DFT results

amorphous InGaZnO4 (cooled at 270 K/ps), O atom (bonded to 3 In and 1 Ga; 3.12 Å from the defect) at interstitial H (charge -1; as a hydroxyl; nearest metals Zn at 2.6 Å, In at 2.7 Å, In at 2.7 Å, In at 2.7 Å and In at 2.9 Å) by HSE06 on r²SCAN geometries (remark: such values missed their lab check; a learned potential made the glass; it may ionize in a larger cell; metals trap two of the electrons, and in HSE06 such forms are almost never as stable as charge +1) → oxygen-17 quadrupolar coupling C_Q 3.02 MHz